{"compound": "YCuOS", "space_group": "P4/nmm", "method": "PBEsol", "D_calc [g/cm3]": 5.685, "average nearest-neighbor distance [Å]": 2.290, "a [Å]": 3.781, "unit cell dimension c [Å]": 8.193, "average distance from the S site to its 4 nearest neighbors [Å]": 2.373}
{"compound": "Sr2Ge4Te5S", "space_group": "C2/m", "method": "HSE06", "D_calc [g/cm3]": 5.414, "average nearest-neighbor distance [Å]": 2.937, "a [Å]": 7.471, "b-axis lattice constant [Å]": 13.21, "unit cell dimension c [Å]": 7.485, "angle β between the conventional lattice vectors a and c [deg]": 109.4}
{"compound": "AgNa2LaI6", "space_group": "R3, no. 146", "method": "r²SCAN", "D_calc [g/cm3]": 4.466, "average nearest-neighbor distance [Å]": 3.102, "a [Å]": 7.917, "unit cell dimension c [Å]": 21.66, "average distance from the Ag site to its 6 nearest neighbors [Å]": 3.095}
{"compound": "Y2Ni4Ge2SbAs", "space_group": "Amm2", "method": "PBEsol", "D_calc [g/cm3]": 7.623, "average nearest-neighbor distance [Å]": 2.483, "a [Å]": 5.789, "b-axis lattice constant [Å]": 5.796, "unit cell dimension c [Å]": 9.796, "average bond length from As to its 5 closest atoms [Å]": 2.346}
{"compound": "Ca4Nb2Se9", "space_group": "P6_3/m, no. 176", "method": "PBEsol", "D_calc [g/cm3]": 4.295, "average nearest-neighbor distance [Å]": 2.613, "a [Å]": 7.019, "unit cell dimension c [Å]": 19.16, "mean radius of the first coordination shell around the selenium site [Å]": 2.725}
{"compound": "AcZn2PAsN3", "space_group": "Cm, no. 8", "method": "r²SCAN", "D_calc [g/cm3]": 6.766, "average nearest-neighbor distance [Å]": 1.934, "a [Å]": 7.192, "b-axis lattice constant [Å]": 7.197, "unit cell dimension c [Å]": 5.874, "angle β between the conventional lattice vectors a and c [deg]": 125.3}
{"compound": "MgAlIn2", "space_group": "F222", "method": "r²SCAN", "D_calc [g/cm3]": 5.317, "average bond length from In to its 12 closest atoms [Å]": 3.145, "average bond length from Al to its 12 closest atoms [Å]": 3.145}
{"compound": "Ti4Ta4SeS3", "space_group": "I4mm, no. 107", "method": "r2SCAN+D3(BJ)", "D_calc [g/cm3]": 8.892, "average nearest-neighbor distance [Å]": 2.533, "a [Å]": 4.668, "unit cell dimension c [Å]": 18.69, "average bond length from Se to its 5 closest atoms [Å]": 2.605, "average bond length from S to its 5 closest atoms [Å]": 2.495}
{"compound": "Fr2CuBr5", "space_group": "P4/mmm, no. 123", "method": "r²SCAN", "D_calc [g/cm3]": 4.877, "average nearest-neighbor distance [Å]": 2.799, "a [Å]": 7.437, "unit cell dimension c [Å]": 5.596, "mean radius of the first coordination shell around the bromine site [Å]": 2.554}
{"compound": "Mg2Si2PSbAs2", "space_group": "C2", "method": "r²SCAN", "D_calc [g/cm3]": 3.490, "average nearest-neighbor distance [Å]": 2.395, "a [Å]": 12.19, "b-axis lattice constant [Å]": 5.976, "unit cell dimension c [Å]": 6.012, "angle β between the conventional lattice vectors a and c [deg]": 117.7}
{"compound": "Y2Mn2CoRuGe4", "space_group": "C222", "method": "r²SCAN", "D_calc [g/cm3]": 7.200, "average nearest-neighbor distance [Å]": 2.555, "a [Å]": 5.653, "b-axis lattice constant [Å]": 10.66, "unit cell dimension c [Å]": 5.653, "average distance from the Ru site to its 4 nearest neighbors [Å]": 2.473}
{"compound": "zinc-blende GaAs", "space_group": "F-43m", "system": "+3% uniaxial strain along [001]", "method": "r²SCAN", "D_calc [g/cm3]": 5.212, "average nearest-neighbor distance [Å]": 2.465, "shortest As–neighbor distance in the first coordination shell [Å]": 2.465, "longest center-to-vertex distance in the As coordination polyhedron [Å]": 2.465, "⟨ε_⊥⟩ [%]": -0.838, "measured": "unstrained GaAs (zincblende, F-43m): density 5.32 g/cm³ (300 K)"}
{"compound": "Ru2ZrN", "space_group": "Cmmm, no. 65", "method": "r²SCAN", "D_calc [g/cm3]": 9.121, "average nearest-neighbor distance [Å]": 2.092, "a [Å]": 4.459, "b-axis lattice constant [Å]": 7.838, "unit cell dimension c [Å]": 3.202, "average distance from the Ru site to its 2 nearest neighbors [Å]": 2.046}
{"compound": "CsRbNa2BrCl3", "space_group": "Cm, no. 8", "method": "HSE06", "D_calc [g/cm3]": 2.838, "average nearest-neighbor distance [Å]": 2.949, "a [Å]": 15.54, "b-axis lattice constant [Å]": 4.556, "unit cell dimension c [Å]": 7.836, "angle β between the conventional lattice vectors a and c [deg]": 108.1}
{"compound": "MnCo", "space_group": "Pm-3m, no. 221", "system": "+3.6% (110) biaxial strain", "method": "r²SCAN", "D_calc [g/cm3]": 7.868, "average nearest-neighbor distance [Å]": 2.452, "shortest Co–neighbor distance in the first coordination shell [Å]": 2.452, "longest center-to-vertex distance in the Co coordination polyhedron [Å]": 2.549, "ε_⊥ (normal to the (110) plane) [%]": -2.358}
{"compound": "NiPt3", "space_group": "Pmmm, no. 47", "method": "r²SCAN", "D_calc [g/cm3]": 18.64, "average nearest-neighbor distance [Å]": 2.674, "a [Å]": 2.741, "b-axis lattice constant [Å]": 3.804, "unit cell dimension c [Å]": 5.504, "average distance from the Pt site to its 12 nearest neighbors [Å]": 2.735}
{"compound": "Ga4AlP2Bi2Sb", "space_group": "Cm, no. 8", "method": "r²SCAN", "D_calc [g/cm3]": 5.765, "average nearest-neighbor distance [Å]": 2.502, "a [Å]": 13.87, "b-axis lattice constant [Å]": 4.199, "unit cell dimension c [Å]": 10.31, "angle β between the conventional lattice vectors a and c [deg]": 119.4}
{"compound": "Cd2Mg2SSe3", "space_group": "Amm2, no. 38", "method": "HSE06", "D_calc [g/cm3]": 4.217, "average nearest-neighbor distance [Å]": 2.545, "a [Å]": 4.230, "b-axis lattice constant [Å]": 8.481, "unit cell dimension c [Å]": 11.91, "average distance from the Mg site to its 4 nearest neighbors [Å]": 2.551}
{"compound": "Mg2Cd2ZnTe5", "space_group": "R3m, no. 160", "method": "r²SCAN", "D_calc [g/cm3]": 4.870, "average nearest-neighbor distance [Å]": 2.761, "a [Å]": 4.547, "unit cell dimension c [Å]": 55.80, "average distance from the Zn site to its 4 nearest neighbors [Å]": 2.717}
{"compound": "Zr3TaCN3", "space_group": "Amm2", "method": "r²SCAN", "D_calc [g/cm3]": 8.879, "average nearest-neighbor distance [Å]": 2.236, "a [Å]": 3.225, "b-axis lattice constant [Å]": 6.463, "unit cell dimension c [Å]": 9.129, "average distance from the Ta site to its 6 nearest neighbors [Å]": 2.238}
{"compound": "Lu4O4HF3", "space_group": "Pm, no. 6", "method": "HSE06", "D_calc [g/cm3]": 9.166, "average nearest-neighbor distance [Å]": 2.253, "a [Å]": 6.451, "b-axis lattice constant [Å]": 3.721, "unit cell dimension c [Å]": 6.563, "angle β between the conventional lattice vectors a and c [deg]": 109.1}
{"compound": "K2Ga2S3Te", "space_group": "P3m1, no. 156", "system": "at 1 GPa", "method": "rVV10", "D_calc [g/cm3]": 3.049, "average nearest-neighbor distance [Å]": 2.693, "average distance from the K site to its 4 nearest neighbors [Å]": 3.204}
{"compound": "Ba4Co2Ag2CN", "space_group": "I4/mmm", "method": "r²SCAN", "D_calc [g/cm3]": 6.218, "average nearest-neighbor distance [Å]": 2.555, "a [Å]": 8.233, "unit cell dimension c [Å]": 7.164, "average bond length from N to its 2 closest atoms [Å]": 1.800, "average bond length from C to its 2 closest atoms [Å]": 1.782}
{"compound": "A15 V3Ir", "system": "uniaxial [001] strain of +3%", "method": "r²SCAN", "D_calc [g/cm3]": 10.47, "average nearest-neighbor distance [Å]": 2.448, "shortest Ir–neighbor distance in the first coordination shell [Å]": 2.645, "longest center-to-vertex distance in the Ir coordination polyhedron [Å]": 2.716, "⟨ε_⊥⟩ [%]": -0.630}
{"compound": "VNiSi", "space_group": "Imma, no. 74", "method": "r²SCAN", "D_calc [g/cm3]": 6.571, "average nearest-neighbor distance [Å]": 2.410, "a [Å]": 4.589, "b-axis lattice constant [Å]": 4.749, "unit cell dimension c [Å]": 6.388, "average distance from the V site to its 16 nearest neighbors [Å]": 2.739}
{"compound": "RhAl3", "space_group": "Pm-3n", "method": "r²SCAN", "D_calc [g/cm3]": 5.281, "average nearest-neighbor distance [Å]": 2.508, "a [Å]": 4.872, "shortest interatomic distance involving Rh [Å]": 2.723}
{"compound": "AgSbTe", "space_group": "C2/c, no. 15", "method": "r²SCAN", "D_calc [g/cm3]": 6.697, "average nearest-neighbor distance [Å]": 2.774, "angle β between the conventional lattice vectors a and c [deg]": 103.1}
{"compound": "Ag2InGaO4", "space_group": "Pnnm, no. 58", "method": "r²SCAN", "D_calc [g/cm3]": 7.242, "average nearest-neighbor distance [Å]": 2.045, "a [Å]": 5.446, "b-axis lattice constant [Å]": 12.51, "unit cell dimension c [Å]": 3.126, "average distance from the Ag site to its 2 nearest neighbors [Å]": 2.092}
{"compound": "Hf2Nb5VS12", "space_group": "P1, no. 1", "method": "HSE06", "D_calc [g/cm3]": 4.997, "average nearest-neighbor distance [Å]": 2.414, "a [Å]": 7.743, "b-axis lattice constant [Å]": 7.775, "unit cell dimension c [Å]": 7.797, "average bond length from Nb to its 9 closest atoms [Å]": 2.722}
{"compound": "chalcopyrite ZnSiSb2", "method": "r²SCAN", "D_calc [g/cm3]": 5.094, "average nearest-neighbor distance [Å]": 2.605, "a [Å]": 6.064, "unit cell dimension c [Å]": 11.95, "average distance from the Sb site to its 4 nearest neighbors [Å]": 2.613}
{"compound": "LaCuSb", "space_group": "P6_3/mmc, no. 194", "method": "r²SCAN", "D_calc [g/cm3]": 7.232, "average nearest-neighbor distance [Å]": 2.817, "a [Å]": 4.398, "unit cell dimension c [Å]": 8.890, "average distance from the Cu site to its 3 nearest neighbors [Å]": 2.539}
{"compound": "VNb3CN3", "space_group": "P3m1, no. 156", "method": "PBEsol", "D_calc [g/cm3]": 7.759, "average nearest-neighbor distance [Å]": 2.168, "a [Å]": 2.913, "unit cell dimension c [Å]": 11.17, "average distance from the Nb site to its 6 nearest neighbors [Å]": 2.208}